| Compound | Space group | Case | Functional | Remark | Result |
|---|---|---|---|---|---|
| Co4 Pt3 Rh1 | C2/m | (0 1 0) surface plane, 6.6 Å film | PBEsol | - | density of states within about 0.2 eV of the Fermi level 1.319 states/eV per atom; spin polarisation near the Fermi level -44.55 %; largest spin moment on one atom 2.046 μB |
| Co3 Fe2 Ni2 | R3m | - | r²SCAN+rVV10 | - | density of states within about 0.2 eV of the Fermi level 0.768 states/eV per atom; spin polarisation near the Fermi level -66.15 %; largest spin moment on one atom 2.891 μB |
| Ba4 Sr1 Zn5 | P4/mmm | (1 0 1) surface plane, 11.6 Å film | rev-vdW-DF2 | doubtful | density of states within about 0.2 eV of the Fermi level 0.907 states/eV per atom |
| Y3Rh2Sn | - | (101) film, about 10 Å thick (on the ordered crystal's own axes), with Pt for the outermost Rh | BLYP | - | density of states within about 0.2 eV of the Fermi level 0.685 states/eV per atom |
| Co1 Ru2 Sc3 | - | (110) slab, about 9 Å thick ({110} on the underlying cubic axes) | r2SCAN | - | density of states within about 0.2 eV of the Fermi level 0.915 states/eV per atom |
| Ni1 Zr3 | Cmcm | - | HSEsol | - | density of states within about 0.2 eV of the Fermi level 0.829 states/eV per atom |
| Ag1 Pd3 Zn1 | C2/m | - | r²SCAN+SOC | - | density of states within about 0.2 eV of the Fermi level 0.343 states/eV per atom |
| Fe4 Ru1 Ti5 | P4/mmm | (1 1 0) surface plane, 6.3 Å film | r2SCAN | doubtful | density of states within about 0.2 eV of the Fermi level 0.859 states/eV per atom; spin polarisation near the Fermi level -23.04 %; largest spin moment on one atom 2.502 μB |
| Cu3Ge | Pm-3m | (311) surface, 11.0 Å film | optPBE-vdW | - | density of states within about 0.2 eV of the Fermi level 0.339 states/eV per atom |
| Ga1 In6 Sn2 | C2/m | (1 0 0) surface plane, 12.4 Å film | optB88-vdW | doubtful | density of states within about 0.2 eV of the Fermi level 0.450 states/eV per atom |
| In1 Ir2 Ti1 | P4/mmm | - | PBEsol | - | density of states within about 0.2 eV of the Fermi level 0.436 states/eV per atom; mean Fermi velocity 5.724 10⁵ m/s; shear modulus (Hill average) 81.77 GPa; Young's modulus (Hill average) 217.0 GPa; elastic constant C11 353.9 GPa; elastic constant C12 101.9 GPa |
| P1 Si1 Ta1 | - | (100) slab, about 8 Å thick (on the ordered crystal's own axes), with Nb for the outermost Ta | PBEsol | - | density of states within about 0.2 eV of the Fermi level 0.438 states/eV per atom |